Relaxed structures from a DFT study of N on As's site at the As core of the 30° Shockley partial in BAs (F-43m)

They can include metastable forms and reference structures, such as a clean host or a free molecule. Learned potentials proposed many of the starting structures, and made any amorphous part.

The defect in the dipole's cell (As287B288N, charge -2), relaxed in r2SCAN:
576
Lattice="18.0959 -16.6167 0.8433 17.1672 16.6167 -0.6945 0 0 13.5337" pbc="T T T"
As 10.551 7.938 -0.265
B 12.525 8.628 -0.168
B 24.26 8.667 -0.21
B 14.555 3.091 -0.051
As 14.515 5.164 -0.111
As 20.397 5.183 -0.092
B 16.474 5.86 -0.09
B 22.336 5.888 -0.137
As 16.463 7.934 -0.104
As 22.322 7.954 -0.147
B 18.42 8.627 -0.1
As 12.546 10.714 -0.147
As 18.434 10.699 -0.078
B 14.523 11.395 -0.085
B 20.389 11.393 -0.1
As 20.43 13.462 -0.051
As 18.503 2.413 -0.018
B 20.439 3.113 -0.046
As 14.575 13.471 -0.017
B 16.551 14.165 0.007
As 16.653 -0.354 0.094
B 12.693 0.315 0.111
B 18.585 0.34 0.07
B 10.919 -2.452 0.238
B 22.653 -2.408 0.224
As 10.734 -0.397 0.186
As 24.711 -5.859 0.38
B 9.019 -5.179 0.421
As 8.993 -3.098 0.415
As 26.688 -3.019 0.422
As 7.093 -5.895 0.5
B 26.683 -5.134 0.472
B 5.211 -2.474 0.586
As 5.426 -0.407 0.726
B 28.709 -2.375 0.774
B 3.477 0.323 0.822
As 34.781 -0.358 0.974
B 32.864 0.351 1.02
As 3.588 2.409 1.005
B 5.597 3.052 1.09
As 28.855 -0.294 1.155
As 5.615 5.149 1.164
B 29.115 3.189 1.296
As 29.138 5.24 1.323
B 7.589 5.843 1.321
B 25.25 5.926 1.443
As 25.237 7.978 1.449
B 9.566 8.655 1.391
As 9.535 2.252 1.503
As 27.18 2.526 1.486
As 11.528 5.121 1.498
As 23.32 5.202 1.54
As 13.505 7.926 1.54
As 21.431 2.423 1.646
B 11.539 3.012 1.567
B 23.357 3.133 1.582
As 17.466 5.174 1.61
B 13.504 5.837 1.558
B 19.416 5.872 1.599
As 19.402 7.944 1.587
B 15.475 8.62 1.582
B 21.353 8.647 1.557
As 15.495 10.699 1.607
As 21.364 10.721 1.576
B 17.461 11.391 1.623
B 21.528 0.35 1.729
As 15.561 2.406 1.662
B 17.509 3.102 1.66
As 17.512 13.467 1.683
B 19.477 14.159 1.671
B 17.759 -13.478 1.845
As 13.709 -0.362 1.801
As 19.594 -0.35 1.762
As 25.397 -0.293 1.752
B 15.651 0.335 1.768
As 15.799 -14.175 1.854
As 17.803 -11.407 1.907
B 19.768 -10.72 1.925
B 15.866 -7.944 1.946
As 15.847 -5.876 1.935
B 17.795 -5.187 1.923
As 11.886 -3.125 1.947
As 17.747 -3.115 1.874
B 13.818 -2.432 1.886
B 19.693 -2.423 1.87
B 9.418 0.093 1.889
B 13.915 -10.695 1.958
As 13.918 -8.632 1.976
As 19.783 -8.644 1.95
B 21.748 -7.959 1.993
As 21.739 -5.878 1.975
B 11.936 -5.191 1.988
B 23.701 -5.176 2.036
As 23.667 -3.095 1.965
B 25.619 -2.358 2.021
As 25.696 -8.672 2.139
B 10.014 -7.945 2.072
As 9.995 -5.882 2.077
B 8.05 -2.142 2.134
N 8.067 -0.592 2.132
As 27.678 -5.86 2.208
B 6.151 -5.187 2.217
B 27.167 0.572 2.172
As 6.167 -3.106 2.259
B 29.664 -5.196 2.376
As 29.707 -3.115 2.45
B 6.73 0.107 2.373
B 31.712 -2.442 2.525
As 2.441 -0.366 2.482
B 0.504 0.342 2.536
As 31.907 -0.355 2.694
B 30.03 0.35 2.775
As 6.631 2.287 2.768
As 30.083 2.454 2.926
B 28.165 5.938 3.033
B 8.578 3.039 3.101
B 26.206 3.293 3.137
As 8.582 5.131 3.061
As 26.205 5.299 3.13
As 10.554 7.943 3.117
B 10.549 5.845 3.153
B 22.341 5.883 3.243
As 22.323 7.948 3.234
B 12.525 8.632 3.217
B 24.265 8.647 3.17
As 12.544 10.719 3.238
As 12.588 2.378 3.303
As 24.324 2.462 3.277
B 14.549 3.088 3.326
B 20.445 3.109 3.335
As 14.511 5.162 3.27
As 20.401 5.18 3.289
B 16.471 5.859 3.291
As 16.461 7.932 3.278
B 18.418 8.627 3.282
As 18.433 10.699 3.304
B 14.521 11.398 3.301
B 20.386 11.395 3.286
As 20.424 13.464 3.343
B 18.601 0.34 3.445
B 24.36 0.37 3.39
As 18.507 2.412 3.362
As 14.57 13.474 3.37
B 16.548 14.166 3.392
As 18.722 -14.184 3.519
B 20.703 -13.495 3.543
As 10.717 -0.408 3.54
As 16.662 -0.353 3.465
As 22.475 -0.336 3.458
B 12.673 0.313 3.463
B 14.852 -13.465 3.572
As 14.882 -11.396 3.627
As 20.745 -11.42 3.614
B 16.834 -10.709 3.608
As 16.844 -8.638 3.632
B 18.799 -7.951 3.636
As 18.784 -5.878 3.623
B 14.863 -5.187 3.625
B 20.739 -5.189 3.645
As 14.813 -3.119 3.578
As 20.693 -3.116 3.588
B 16.752 -2.425 3.552
B 22.64 -2.408 3.61
B 22.723 -10.745 3.677
As 22.739 -8.656 3.699
As 10.996 -8.629 3.74
B 12.941 -7.941 3.678
As 12.921 -5.879 3.668
B 10.911 -2.457 3.663
B 24.71 -7.959 3.796
As 24.713 -5.861 3.762
B 9.015 -5.185 3.78
As 8.98 -3.102 3.78
As 26.702 -3.034 3.798
As 7.093 -5.908 3.881
B 26.689 -5.141 3.852
B 5.201 -2.465 3.999
B 27.229 0.568 3.996
B 28.736 -2.392 4.135
As 5.411 -0.391 4.083
B 3.46 0.328 4.164
As 34.77 -0.357 4.369
As 28.986 -0.317 4.414
B 32.841 0.349 4.423
As 3.582 2.41 4.376
B 5.589 3.057 4.443
As 5.613 5.154 4.527
B 29.134 3.197 4.642
As 27.213 2.518 4.715
As 29.144 5.244 4.691
B 7.586 5.846 4.702
B 9.565 8.656 4.775
As 9.618 2.34 4.891
As 11.554 5.154 4.882
As 23.317 5.202 4.932
B 13.52 5.855 4.942
B 25.248 5.925 4.854
As 13.514 7.935 4.923
As 25.237 7.975 4.851
B 21.34 8.625 4.939
As 25.523 -0.279 5.011
As 15.562 2.405 5.039
As 21.427 2.423 5.037
B 11.583 3.071 4.954
B 17.51 3.1 5.039
B 23.351 3.134 4.973
As 17.464 5.171 4.991
B 19.412 5.864 4.98
As 19.394 7.933 4.969
B 15.48 8.624 4.965
As 15.498 10.7 4.989
As 21.343 10.687 4.96
B 17.461 11.391 5.006
B 15.659 0.334 5.136
B 21.509 0.349 5.135
As 17.507 13.465 5.066
B 19.465 14.161 5.055
As 15.793 -14.175 5.241
B 17.756 -13.479 5.228
As 13.722 -0.365 5.161
As 19.585 -0.351 5.16
As 17.802 -11.407 5.289
B 13.919 -10.692 5.335
B 19.767 -10.72 5.305
As 19.783 -8.643 5.331
B 15.867 -7.944 5.327
As 15.848 -5.877 5.316
B 17.795 -5.187 5.305
As 11.905 -3.142 5.331
As 17.747 -3.116 5.256
As 23.679 -3.083 5.343
B 13.83 -2.435 5.267
B 19.691 -2.423 5.255
B 9.774 0.283 5.252
As 13.92 -8.631 5.356
B 10.018 -7.958 5.448
B 21.749 -7.956 5.374
As 10.005 -5.901 5.444
As 21.742 -5.874 5.356
B 11.944 -5.205 5.372
B 23.707 -5.169 5.416
B 25.645 -2.345 5.384
As 25.695 -8.67 5.524
As 27.675 -5.858 5.594
B 6.116 -5.246 5.604
B 8.048 -2.533 5.555
As 6.125 -3.197 5.651
B 29.658 -5.19 5.765
As 29.695 -3.103 5.844
As 2.431 -0.363 5.85
B 31.693 -2.434 5.915
B 0.509 0.344 5.906
B 6.249 0.315 5.856
As 8.052 -0.549 5.994
As 31.812 -0.341 6.104
B 29.86 0.386 6.194
As 6.536 2.374 6.168
As 30.033 2.469 6.315
As 8.573 5.127 6.445
B 28.174 5.913 6.412
B 8.568 3.021 6.485
B 26.267 3.12 6.509
As 26.241 5.204 6.506
B 10.55 5.845 6.537
As 10.553 7.943 6.501
B 22.334 5.879 6.628
As 22.317 7.941 6.619
B 12.527 8.631 6.598
B 24.257 8.645 6.556
As 12.546 10.716 6.619
B 24.509 0.382 6.738
As 12.621 2.393 6.688
As 18.503 2.411 6.745
As 24.346 2.443 6.653
B 14.57 3.098 6.712
B 20.438 3.109 6.719
As 14.522 5.171 6.654
As 20.395 5.178 6.673
B 16.478 5.862 6.675
As 16.463 7.935 6.662
B 18.418 8.624 6.666
As 18.427 10.696 6.689
B 14.523 11.396 6.68
B 20.378 11.385 6.67
As 14.572 13.472 6.748
As 20.407 13.457 6.725
As 16.658 -0.355 6.846
As 22.554 -0.338 6.819
B 18.587 0.338 6.828
B 16.545 14.166 6.771
As 18.722 -14.182 6.898
B 20.698 -13.49 6.919
B 16.756 -2.427 6.935
As 10.87 -0.385 6.932
B 12.779 0.323 6.858
B 14.829 -13.471 6.958
As 14.873 -11.399 7.011
As 20.743 -11.416 6.993
B 16.829 -10.711 6.991
As 16.842 -8.639 7.014
B 18.799 -7.951 7.019
As 18.785 -5.877 7.006
B 14.865 -5.192 7.008
B 20.742 -5.187 7.027
As 14.821 -3.123 6.961
As 20.699 -3.111 6.969
B 10.931 -2.468 7.031
B 22.653 -2.409 6.989
B 22.721 -10.744 7.053
As 22.738 -8.654 7.079
As 10.998 -8.648 7.12
B 12.943 -7.953 7.062
As 12.925 -5.891 7.052
As 24.71 -5.858 7.146
B 24.708 -7.956 7.179
B 9.05 -5.283 7.177
B 26.683 -5.133 7.238
As 9.035 -3.256 7.175
As 26.688 -3.018 7.188
As 7.091 -5.928 7.266
B 5.182 -2.471 7.375
B 28.71 -2.374 7.54
As 5.233 -0.37 7.503
B 3.344 0.343 7.587
As 34.775 -0.357 7.729
B 32.86 0.352 7.779
As 3.55 2.426 7.77
B 5.555 3.103 7.845
As 28.858 -0.293 7.921
As 5.596 5.18 7.923
B 29.115 3.19 8.062
As 29.137 5.242 8.09
B 7.582 5.848 8.087
B 25.25 5.915 8.209
As 25.241 7.961 8.215
B 9.566 8.657 8.157
As 9.64 2.351 8.272
As 27.18 2.527 8.253
B 11.602 3.08 8.335
B 23.356 3.129 8.349
As 11.561 5.16 8.264
As 23.319 5.196 8.307
B 13.525 5.861 8.326
As 13.515 7.94 8.307
B 15.48 8.627 8.35
B 21.341 8.621 8.324
As 21.341 10.683 8.343
As 15.574 2.408 8.428
As 21.429 2.421 8.412
B 17.516 3.102 8.426
As 17.467 5.172 8.377
B 19.413 5.864 8.366
As 19.395 7.932 8.354
As 15.494 10.703 8.374
B 17.457 11.392 8.391
B 19.452 14.16 8.441
As 19.591 -0.351 8.528
As 25.397 -0.293 8.519
B 15.687 0.336 8.531
B 21.525 0.348 8.496
As 17.497 13.466 8.451
As 15.795 -14.174 8.617
B 17.755 -13.477 8.607
As 17.75 -3.116 8.64
B 13.844 -2.437 8.649
B 19.694 -2.424 8.637
As 13.769 -0.364 8.56
B 9.885 0.304 8.615
As 17.801 -11.406 8.671
B 13.916 -10.697 8.724
B 19.765 -10.718 8.687
As 13.919 -8.635 8.743
As 19.781 -8.643 8.715
B 15.866 -7.946 8.712
As 15.849 -5.878 8.701
As 21.738 -5.877 8.74
B 17.796 -5.188 8.689
As 11.918 -3.146 8.711
As 23.666 -3.094 8.732
B 10.029 -7.988 8.836
B 21.747 -7.958 8.757
As 10.024 -5.949 8.84
B 11.951 -5.214 8.753
B 23.7 -5.175 8.803
B 25.619 -2.358 8.788
As 25.695 -8.668 8.907
B 8.068 -2.595 8.883
As 8.068 -0.57 8.863
B 27.168 0.573 8.939
As 27.678 -5.858 8.975
B 6.116 -5.254 8.983
As 6.123 -3.202 9.023
B 29.665 -5.195 9.143
As 29.707 -3.113 9.217
B 6.262 0.317 9.187
B 31.712 -2.441 9.293
As 2.372 -0.362 9.26
B 0.46 0.346 9.309
As 31.911 -0.355 9.462
B 30.032 0.35 9.543
As 6.543 2.378 9.535
As 30.083 2.456 9.694
As 8.575 5.128 9.826
B 28.166 5.934 9.808
B 8.577 3.019 9.866
B 26.207 3.292 9.907
As 26.205 5.297 9.901
B 10.552 5.846 9.92
As 10.552 7.945 9.885
B 24.266 8.627 9.937
As 24.324 2.461 10.045
As 14.523 5.172 10.038
B 22.34 5.875 10.012
As 16.463 7.935 10.046
As 22.321 7.937 10.002
B 12.526 8.634 9.985
B 18.419 8.625 10.05
As 12.544 10.72 10.007
As 12.625 2.395 10.073
As 18.508 2.411 10.132
B 14.572 3.1 10.096
B 20.445 3.107 10.104
As 20.399 5.176 10.057
B 16.478 5.863 10.059
As 18.428 10.697 10.072
B 14.521 11.398 10.07
B 20.38 11.386 10.051
As 14.567 13.475 10.14
As 20.413 13.458 10.102
As 16.667 -0.354 10.242
As 22.473 -0.337 10.226
B 12.791 0.324 10.234
B 18.604 0.339 10.218
B 24.359 0.37 10.157
B 16.542 14.166 10.164
As 18.704 -14.181 10.288
B 14.853 -13.465 10.341
B 20.681 -13.483 10.313
As 14.824 -3.121 10.349
B 16.759 -2.426 10.321
As 10.892 -0.383 10.308
As 14.882 -11.396 10.396
As 20.735 -11.411 10.382
B 16.834 -10.71 10.376
B 22.713 -10.731 10.446
As 16.843 -8.639 10.4
B 18.799 -7.951 10.404
B 12.944 -7.947 10.448
As 12.927 -5.887 10.44
As 18.784 -5.879 10.392
B 14.867 -5.19 10.394
B 20.739 -5.191 10.413
As 20.693 -3.116 10.356
B 10.939 -2.467 10.4
B 22.639 -2.408 10.378
As 11 -8.636 10.52
As 22.734 -8.648 10.468
As 24.712 -5.859 10.529
B 9.054 -5.285 10.545
As 9.043 -3.254 10.538
B 24.708 -7.957 10.564
As 7.097 -5.937 10.645
B 26.689 -5.14 10.619
As 26.702 -3.033 10.566
B 5.19 -2.47 10.748
B 27.23 0.567 10.764
B 28.737 -2.392 10.903
As 5.265 -0.373 10.867
B 3.365 0.341 10.954
As 3.555 2.423 11.148
As 34.763 -0.358 11.153
As 28.989 -0.317 11.182
B 32.838 0.349 11.201
B 5.559 3.093 11.224
As 5.599 5.174 11.304
B 29.134 3.197 11.413
As 27.213 2.518 11.484
As 29.144 5.244 11.465
B 7.582 5.844 11.47
B 9.565 8.655 11.544
As 11.559 5.158 11.648
B 25.248 5.926 11.625
As 25.238 7.976 11.626
As 9.639 2.345 11.654
B 11.595 3.079 11.718
B 23.351 3.134 11.742
As 23.317 5.202 11.701
B 13.523 5.859 11.709
B 19.413 5.866 11.749
As 13.515 7.937 11.691
As 19.396 7.934 11.737
B 15.481 8.626 11.733
B 21.343 8.627 11.705
As 21.347 10.69 11.723
As 8.06 -0.554 11.803
As 25.523 -0.279 11.779
As 15.566 2.406 11.815
As 21.427 2.423 11.806
B 17.512 3.101 11.811
As 17.465 5.172 11.761
As 15.499 10.701 11.758
B 17.463 11.392 11.775
As 17.51 13.466 11.834
B 19.47 14.161 11.823
As 19.584 -0.351 11.933
B 15.665 0.335 11.925
B 21.509 0.349 11.905
As 15.791 -14.175 12.013
B 17.754 -13.479 12.003
As 17.747 -3.116 12.028
B 13.834 -2.435 12.033
B 19.691 -2.424 12.025
As 13.729 -0.365 11.963
B 9.872 0.292 11.957
As 17.8 -11.406 12.06
B 13.919 -10.693 12.105
B 19.765 -10.719 12.079
As 13.92 -8.631 12.128
As 19.782 -8.643 12.102
B 21.749 -7.956 12.146
B 15.867 -7.944 12.097
As 15.848 -5.876 12.087
As 21.742 -5.874 12.126
B 11.945 -5.203 12.138
B 17.795 -5.187 12.075
As 11.91 -3.14 12.095
As 23.679 -3.083 12.111
B 10.019 -7.956 12.237
As 10.006 -5.899 12.244
B 23.707 -5.169 12.184
B 8.073 -2.536 12.219
B 25.644 -2.345 12.152
As 25.694 -8.671 12.29
As 27.675 -5.858 12.362
B 6.123 -5.243 12.356
As 6.143 -3.194 12.39
B 29.658 -5.19 12.533
As 29.695 -3.104 12.613
B 6.358 0.294 12.55
B 31.693 -2.435 12.685
As 2.44 -0.364 12.653
B 0.516 0.343 12.699
As 31.811 -0.342 12.878
As 6.552 2.359 12.905
B 29.86 0.384 12.965
As 30.034 2.467 13.084
B 8.558 3.009 13.245
As 8.572 5.119 13.208
B 28.173 5.919 13.187
B 26.267 3.122 13.278
As 26.24 5.208 13.276
B 10.544 5.837 13.302
As 24.346 2.444 13.421
B 24.509 0.383 13.506
As 12.598 2.38 13.46
As 22.555 -0.337 13.587
As 18.725 -14.183 13.675
B 14.829 -13.471 13.729
B 20.702 -13.492 13.702
As 14.812 -3.12 13.735
As 20.699 -3.111 13.737
B 16.75 -2.426 13.706
As 14.874 -11.399 13.781
As 20.745 -11.418 13.769
B 16.83 -10.712 13.761
B 22.724 -10.748 13.836
As 16.842 -8.639 13.784
B 18.799 -7.951 13.789
B 12.94 -7.946 13.832
As 12.919 -5.882 13.825
As 18.786 -5.877 13.775
B 14.862 -5.189 13.779
B 20.743 -5.186 13.796
As 22.739 -8.657 13.855
As 10.995 -8.64 13.901
B 24.709 -7.959 13.948
